{"formula": "bare WC(0001), ending in W", "case": "H2 adsorbed, lateral cell area: 0.88 nm²", "xc": "transition-state theory on optB88-vdW//r2SCAN+rVV10", "remark": "not checked against measurements", "activation energy for molecular desorption from the Arrhenius equation at 250 °C [eV]": 0.32, "log10 of the molecular desorption rate constant in s⁻¹ at 150 °C": 10.7, "log10 of the molecular desorption rate constant in s⁻¹ at 250 °C": 11.4, "log10 of the molecular desorption rate constant in s⁻¹ at 350 °C": 11.9, "log10 of the molecular desorption rate constant in s⁻¹ at 450 °C": 12.3}
{"formula": "TiTaN₂", "sg": "I4₁/amd", "case": "vacancy-mediated nickel diffusion, atomically ordered alloy, impurity substituting for nitrogen and paired with a vacant nitrogen site", "xc": "PBEsol on r2SCAN geometries", "remark": "not checked against measurements; activation energies built on it missed their lab check", "in-plane migration barrier, (001) plane [eV]": 2.79, "upper limit on the migration energy for diffusion in all three dimensions [eV]": 2.79, "highest saddle-point energy for solute jumps, relative to the most stable solute–vacancy pair [eV]": 2.31}
{"formula": "amorphous Al2O3 on amorphous SiO2", "case": "O atom (bonded to 1 Si at 1.66 Å and 2 Al at 1.90 to 1.92 Å; 2.4 Å from the defect's centre; 0.2 Å into the amorphous SiO2 from the interface) at an O vacancy (charge 0; 1.2 Å into the amorphous Al2O3 from the interface) in a stack", "xc": "DFT-HSE06", "remark": "one small model of the interface", "oxygen partial atomic charge (IAO scheme, ground state) [e]": -0.89}
{"formula": "Pt-substitutional Ti in freestanding ML 1T-PtSe₂", "xc": "r2SCAN+rVV10", "remark": "not checked against measurements", "formation energy when neutral (from hcp Ti and fcc Pt) [eV]": -2.12}